DFT results

thortveitite-type In<sub>2</sub>Si<sub>2</sub>O<sub>7</sub> (+2.25% biaxial strain in the (100) plane, other dimensions held) was studied in DFT-PBE, where its energy difference ΔE with respect to the unstrained lattice equals 11.65 meV per atom and its average in-plane stress (tensile positive) equals 6.807 GPa.
Within DFT-PBEsol, YSc2In2N5 [R3m] (+2% biaxial strain in the (0001) plane, other dimensions held) is found to have an energy difference ΔE with respect to the unstrained lattice of 13.68 meV per atom and an average in-plane stress (tensile positive) of 8.695 GPa.
Within CHGNet 0.3.0 (machine-learned potential), orthorhombic ordered Hf<sub>0.25</sub>Ti<sub>0.75</sub>O<sub>2</sub> [#65] (-0.75% biaxial strain in the (010) plane) is found to have an energy difference ΔE with respect to the unstrained lattice of 2.128 meV per atom and an average in-plane stress (tensile positive) of -4.094 GPa.
rhombohedral ordered Zr<sub>0.5</sub>Ti<sub>0.5</sub>N [#166] (-3.6% biaxial strain in the (0001) plane) was studied in SevenNet-0 (machine-learned potential), where its energy difference ΔE with respect to the unstrained lattice equals 29.94 meV per atom and its average in-plane stress (tensile positive) equals -12.96 GPa.
orthorhombic ordered YSc<sub>0.5</sub>In<sub>0.5</sub>N<sub>2</sub> [#47] (+6.75% shear strain between [100] and [010]) was studied in PET-MAD-S 1.6 (machine-learned potential), where its energy difference ΔE with respect to the unstrained lattice equals 24.21 meV per atom and its shear stress τ equals 8.572 GPa.
Mg2ZnO3 [P-3m1] (+2% biaxial strain in the (0001) plane) was studied in BLYP, where its energy difference ΔE with respect to the unstrained lattice equals 5.805 meV per atom and its average in-plane stress (tensile positive) equals 3.430 GPa.
Within MACE-MPA-0 (machine-learned potential), monoclinic BiAg<sub>2</sub>O<sub>3</sub> [#7] (+3.38% shear strain between [100] and [010]) is found to have an energy difference ΔE with respect to the unstrained lattice of 0.806 meV per atom and a shear stress τ of 0.494 GPa.
calcite-type GaBO<sub>3</sub> [#167] (-3% biaxial strain in the (0001) plane) was studied in PET-OMat-S (machine-learned potential), where its energy difference ΔE with respect to the unstrained lattice equals 23.22 meV per atom and its average in-plane stress (tensile positive) equals -14.77 GPa.
Within DFT-r2SCAN, tetragonal AlSc<sub>2</sub>N<sub>3</sub> [#139] (+2% uniaxial strain along [110]) is found to have an energy difference ΔE with respect to the unstrained lattice of 4.087 meV per atom and a tension-positive uniaxial stress of 6.064 GPa.
Within PET-OMAD-S (machine-learned potential), stage-1 LiC<sub>6</sub> (-1.5% biaxial strain in the (0001) plane) is found to have an energy difference ΔE with respect to the unstrained lattice of 12.95 meV per atom and an average in-plane stress (tensile positive) of -16.95 GPa.
Within DFT-PBE, orthorhombic ordered In<sub>0.5</sub>Al<sub>0.5</sub>As<sub>0.5</sub>Sb<sub>0.5</sub> [#25] (-0.75% biaxial strain in the (100) plane) is found to have an energy difference ΔE with respect to the unstrained lattice of 1.015 meV per atom and an average in-plane stress (tensile positive) of -0.750 GPa.
Within MACE-MPA-0 (machine-learned potential), tetragonal BiTaNa<sub>2</sub>O<sub>6</sub> [#123] (+1% uniaxial strain along [100]) is found to have an energy difference ΔE with respect to the unstrained lattice of 1.225 meV per atom and a tension-positive uniaxial stress of 2.818 GPa.
anti-NiAs-type NbN (+1.6% biaxial strain in the (0001) plane) was studied in MACE-MPA-0 (machine-learned potential), where its energy difference ΔE with respect to the unstrained lattice equals 9.191 meV per atom and its average in-plane stress (tensile positive) equals 8.415 GPa.
Within LAK, wurtzite Si<sub>0.5</sub>Ge<sub>0.5</sub> [#186] (+2.4% biaxial strain in the (11-20) plane, other dimensions held) is found to have an energy difference ΔE with respect to the unstrained lattice of 15.19 meV per atom and an average in-plane stress (tensile positive) of 4.391 GPa.
Within MACE-MPA-0 (machine-learned potential), monoclinic VTi<sub>2</sub>CrC<sub>4</sub> [#12] (-0.8% biaxial strain in the (100) plane) is found to have an energy difference ΔE with respect to the unstrained lattice of 2.080 meV per atom and an average in-plane stress (tensile positive) of -4.574 GPa.
GaSb-I (+1.6% biaxial strain in the (110) plane) was studied in DFT (LDA), where its energy difference ΔE with respect to the unstrained lattice equals 4.630 meV per atom and its average in-plane stress (tensile positive) equals 1.744 GPa.
orthorhombic SnAg<sub>3</sub> (-0.75% biaxial strain in the (001) plane) was studied in DFT-PBE (remark: doubtful), where its energy difference ΔE with respect to the unstrained lattice equals 0.664 meV per atom.
Within PET-OMat-S (machine-learned potential), alpha-WSi<sub>2</sub> (-1% uniaxial strain along [001]) is found to have an energy difference ΔE with respect to the unstrained lattice of 1.990 meV per atom and a tension-positive uniaxial stress of -4.614 GPa.
Within DFT-PBEsol, M′-type TaNdO<sub>4</sub> (-1% biaxial strain in the (010) plane) (remark: doubtful) is found to have an energy difference ΔE with respect to the unstrained lattice of 2.711 meV per atom.
Within PET-OMat-S (machine-learned potential), tetragonal NiCaGeH [#129] (-1% biaxial strain in the (100) plane) is found to have an energy difference ΔE with respect to the unstrained lattice of 1.074 meV per atom and an average in-plane stress (tensile positive) of -1.097 GPa.
Within DFT-PBEsol, GaScAl2O6 [R3] (-2% biaxial strain in the (0001) plane) is found to have an energy difference ΔE with respect to the unstrained lattice of 12.52 meV per atom and an average in-plane stress (tensile positive) of -10.47 GPa.
Within DFT-PBE, tetragonal ordered SrHf<sub>0.5</sub>Ti<sub>0.5</sub>O<sub>3</sub> [#123] (+1.5% uniaxial strain along [110]) is found to have an energy difference ΔE with respect to the unstrained lattice of 2.298 meV per atom and a tension-positive uniaxial stress of 3.987 GPa.
Within EAM (force field), monoclinic ordered W<sub>0.8</sub>Mo<sub>0.2</sub> [#12] (+1.6% biaxial strain in the (100) plane) is found to have an energy difference ΔE with respect to the unstrained lattice of 13.28 meV per atom and an average in-plane stress (tensile positive) of 8.210 GPa.
orthorhombic WTiO<sub>5</sub> [#31] (+0.5% biaxial strain in the (010) plane) was studied in PET-OMat-S (machine-learned potential), where its energy difference ΔE with respect to the unstrained lattice equals 0.914 meV per atom and its average in-plane stress (tensile positive) equals 2.107 GPa.
Within DFT (LDA), a sheet of BiSbS3 (-1.5% uniaxial strain in its plane, at right angles to a shortest lattice vector) is found to have an energy difference ΔE with respect to the unstrained lattice of 1.423 meV per atom and a uniaxial membrane stress (negative in compression) of -1.154 N/m.
Within EAM (force field), trigonal Al<sub>2</sub>Ni [#164] (-2.4% uniaxial strain along [0001], other dimensions held) is found to have an energy difference ΔE with respect to the unstrained lattice of 6.912 meV per atom and a tension-positive uniaxial stress of -7.136 GPa.
tetragonal NbP [#109] (-3% uniaxial strain along [110]) was studied in PET-OMAD-S (machine-learned potential), where its energy difference ΔE with respect to the unstrained lattice equals 15.20 meV per atom and its tension-positive uniaxial stress equals -10.37 GPa.
Within GFN1-xTB (tight binding), brookite (TiO<sub>2</sub>) (+0.8% biaxial strain in the (010) plane) is found to have an energy difference ΔE with respect to the unstrained lattice of 0.933 meV per atom and an average in-plane stress (tensile positive) of 1.935 GPa.
orthorhombic TiWO<sub>4</sub> [#30] (-1.6% uniaxial strain along [100]) was studied in PET-OMAD-S (machine-learned potential), where its energy difference ΔE with respect to the unstrained lattice equals 2.081 meV per atom and its tension-positive uniaxial stress equals -3.865 GPa.
Within PET-OMat-S (machine-learned potential), monoclinic RhIr<sub>3</sub>Mn<sub>4</sub>Si<sub>4</sub> [#6] (-2.4% uniaxial strain along [010]) is found to have an energy difference ΔE with respect to the unstrained lattice of 4.674 meV per atom and a tension-positive uniaxial stress of -4.236 GPa.
tetragonal CuLaOSe [#129] (+3% biaxial strain in the (001) plane) was studied in PET-MAD-S 1.6 (machine-learned potential), where its energy difference ΔE with respect to the unstrained lattice equals 11.44 meV per atom and its average in-plane stress (tensile positive) equals 3.236 GPa.
Within DFT-PBE, rhombohedral GeSi<sub>13</sub> [#160] (-3% uniaxial strain along [1-100]) is found to have an energy difference ΔE with respect to the unstrained lattice of 9.218 meV per atom and a tension-positive uniaxial stress of -4.750 GPa.